## Cd6S2SeTe3 (space group Cm, #8)
Stillinger-Weber (force field) results
mean atomic volume: 29.7 Å^3/atom

## AlN6Sc4Y (space group P3m1, #156)
PBEsol results
remark: doubtful: it relaxed to a cell whose proportions differ from the given one's by over 8%
mean atomic volume: 11.2 Å^3/atom